A Ta dopant on a Sc site in thortveitite-type scandium disilicate (substitution level 1/6) was studied in PET-OMat-S (machine-learned potential), where its energy of substitution equals 5.04 eV.

A Pt dopant on an Al site in 211 MAX phase Ti₂AlC (substitution level 1/8) was studied in r²SCAN+SOC, where its energy of substitution equals -0.20 eV.

B substituting for C in PbCO2Cl (space group C2/m) (1 in 8) was studied in TM (remark: doubtful: it includes the strain energy of another functional's geometry), where its energy of substitution equals -0.54 eV.

Within DFT (r2SCAN), a Ru dopant on a W site in delta-tungsten mononitride (substitution level 1/18) is found to have an energy of substitution of -0.18 eV.

An In dopant on a Ga site in trigonal Ti₂Ru₃Ga (space group P3̄m1, trigonal) (substitution level 1/6) was studied in hybrid DFT (HSE06), where its energy of substitution equals 1.25 eV.

An Ag dopant on a Cd site (site 2 of 3) in trigonal MgCd₇S₈ (space group P3m1, trigonal) (substitution level 1/14) was studied in DFT (r2SCAN), where its energy of substitution equals 2.30 eV.

Within DFT-PBEsol, Se substituting for I in Rb3OI (space group Pm-3m) (1 in 8) is found to have an energy of substitution of 0.90 eV.

Within mBEEF, Sb substituting for Cu in LaCuO3 (space group R-3c) (1 in 8) (remark: doubtful: it includes the strain energy of another functional's geometry) is found to have an energy of substitution of -3.68 eV.

Within DFT (r2SCAN), Ta substituting for Hf (14-fold site) in Hf6BGe2 (space group P31m) (1 in 18) is found to have an energy of substitution of -0.03 eV.

An In dopant on a Ge site (site 5 of 8) in monoclinic Sn₃Ge₈Si₃ (space group Cm, monoclinic) (substitution level 1/16) was studied in DFT-PBEsol (remark: doubtful: it relaxed to a cell whose proportions differ from the given one's by over 8%), where its energy of substitution equals 0.39 eV.

Within PET-OMat-S (machine-learned potential), Pt substituting for Fe in fcc Fe (space group Fm-3m) (1 in 27) is found to have an energy of substitution of -0.24 eV.

A Br dopant on a Cl site in tetragonal cesium sodium iron chloride (space group I4/mmm, tetragonal) (substitution level 1/18) was studied in DFT (r2SCAN), where its energy of substitution equals 0.44 eV.